In experiments on the (110) surface of InP (F-43m), the ionisation energy is 5.68 eV (single crystal, (110) face, photoelectric threshold). the zinc-blende indium monophosphide(110) surface (slab thickness = 12.5 Å) was studied in DFT (PBE), where its ionization potential equals 5.20 eV.